1. B-Nb2O5 [C2/c], P substituting for O (next to 1 Nb), 1 in 20: GGA-PBE (remark: doubtful) cell spin magnetic moment 0.500 Bohr magnetons, maximum spin magnetic moment on a single atom 0.082 Bohr magnetons
2. monoclinic HfTiGeSi3 [C2], (100) slab, 6.5 Å thick film: GGA-PBEsol γ_surf 1.9 J/m^2
3. Ru3Cu4Al3 [Pm]: r²SCAN ΔEf -0.2 eV atom⁻¹
4. cubic magnesium oxide (MgO) [Fm-3m], (001) slab, 8.3 Å thick film: GGA-PBE (remark: doubtful: it includes the strain energy of another functional's geometry) γ_surf 0.8 J/m^2 [expt.: surface energy 1.15 J/m² (single crystal, (001) face, 298 K, in air, cleavage)]